Calculated properties

Crystal & Symmetry & Functional & Result & experimental value \\
\hline
BeZnAl$_{6}$As$_{8}$ & F-43m, no. 216 & r2SCAN & density 3.93 g/cm3; ΔE vs. competing phases 85 meV per atom; cohesive energy of the solid 3.55 eV/atom; density of states at the Fermi energy 0.31 per eV per atom & - \\
RhSiTe & P-3m1, no. 164 & r2SCAN+D4 & density 6.97 g/cm3; density of states at the Fermi energy 0.546 per eV per atom & - \\
zinc-blende GaAs & F-43m & r2SCAN+rVV10 & density 5.34 g/cm3; ΔE vs. competing phases -441 meV per atom; cohesive energy of the solid 3.49 eV/atom & density = 5.3161 g/cm³ (298 K, given as specific gravity), cohesive energy = 651 kJ/mol (298 K, from formation enthalpies) \\
SmNiSb & P6$_{3}$/mmc, no. 194 & r2SCAN & density 8.31 g/cm3; ΔE vs. competing phases 55 meV per atom; density of states at the Fermi energy 0.43 per eV per atom & - \\
NdNiRuSbAs & P4/nmm, no. 129 & r2SCAN & density 8.83 g/cm3; ΔE vs. competing phases 49 meV per atom; density of states at the Fermi energy 0.61 per eV per atom & - \\
Ca$_{2}$SbBr & Fm-3m, no. 225 & PBEsol & density 4.28 g/cm3 & - \\
Cs2ZnH4 & Pnma & r2SCAN & density 3.72 g/cm3; ΔE vs. competing phases -47 meV per atom; cohesive energy of the solid 2.08 eV/atom & - \\
CaAuPb & Pmmn, no. 59 & r2SCAN & density 9.70 g/cm3; ΔE vs. competing phases -22 meV per atom; cohesive energy of the solid 3.44 eV/atom; density of states at the Fermi energy 0.30 per eV per atom & - \\
Rb$_{5}$Tl$_{2}$Pb$_{2}$F$_{11}$ & I4/mmm, no. 139 & r2SCAN & density 6.07 g/cm3; ΔE vs. competing phases 53 meV per atom; cohesive energy of the solid 3.70 eV/atom & - \\
SnNbS$_{2}$ & P-3m1, no. 164 & r2SCAN & density 5.35 g/cm3; ΔE vs. competing phases 81 meV per atom; cohesive energy of the solid 4.80 eV/atom; density of states at the Fermi energy 0.43 per eV per atom & SnNbS2 (P63/mmc): density = 5.51 g/cm³ (X-ray density, X-ray powder diffraction) \\
La$_{2}$PBr$_{2}$ & P-3m1, no. 164 & vdW-DF3-opt2 & density 5.03 g/cm3; ΔE vs. competing phases -12 meV per atom; density of states at the Fermi energy 0.35 per eV per atom & - \\
CaAl$_{6}$ & Cmmm, no. 65 & r2SCAN & density 2.44 g/cm3; ΔE vs. competing phases 65 meV per atom; cohesive energy of the solid 3.47 eV/atom; density of states at the Fermi energy 0.48 per eV per atom & - \\